Computed values

orthorhombic AcBiBr (space group Cmcm) | r²SCAN+rVV10 | calculated density 7.96 g/cc | energy above the lowest-energy combination of other phases 77 meV atom⁻¹ | E_coh 4.18 eV atom⁻¹ | total DOS at the Fermi energy 0.09 per eV per atom
tetragonal KAlSiTe4 (space group P4/nbm) | r²SCAN+rVV10 | average volume per atom 35.0 A^3/atom